r2SCAN+D3(BJ)-ATM gives ScPdCuGe2 [I-4m2] (-3.6% biaxial strain in the (001) plane) a volume per atom of 15.6 Å3/atom.